Compound & Symmetry & Method & Largest principal refractive index & Largest principal Born charge of Zr [e] \\
\hline
F7KSnZr & Cmcm, orthorhombic & derived from perturbation theory for the dielectric response (r2SCAN) & 1.58 & 5.06 \\